## native copper oxide, modeled as Cu2O(100) with 5.6 bridging OH groups per nm², versus amorphous SiO2 with 4.1 OH groups per nm², initial uptake of trimethylaluminium with no inhibitor, 10 Pa precursor partial pressure
transition-state theory on optB88-vdW//r²SCAN+rVV10 (no better than guessing on published processes) results
remark: r2SCAN+rVV10 missed its lab check on sticking probabilities; first steps on ideal surfaces, not a film's selectivity; one patch of a glass that a learned potential made; the slab has a lower form; this approach missed its lab check on selectivity
log10 of the uptake rate on oxidised Cu over that on SiO2 (150 °C): 0.0
log10 of the uptake rate on oxidised Cu over that on SiO2 (250 °C): 0.0
log10 of the uptake rate on oxidised Cu over that on SiO2 (350 °C): 0.0